First-principles data

Si2GeC (P-4m2, No. 115) by PBE → average volume per atom 15 Å^3/atom
Ga8Se5S3 (P3m1), Si substituting for Ga (site 5 of 8), 4.17% Si by PBE+D3(BJ) → a 3.700 Å, c 31.24 Å, ⟨d_NN⟩ (dopant site, 4-fold coordination) 2.378 Å, relative change in mean atomic volume -0.558 %